CoNiO₂ (P2/m, No. 10), (001) biaxial strain, ε_∥ = +2.4%, ε_⊥ = 0 / rigid-ion Morse (force field) (remark: doubtful: it relaxed to a cell whose proportions differ from the given one's by over 8%) / strain energy per atom 12.48 meV atom⁻¹ / average in-plane stress (σ_xx + σ_yy)/2 (tensile > 0) 8.236 GPa
As₂Ga₆P₃Sb (Cm, No. 8), (010)-plane biaxial strain: +1% / MACE-MPA-0+D3(BJ) (machine-learned potential) / V/N 23 Å³ per atom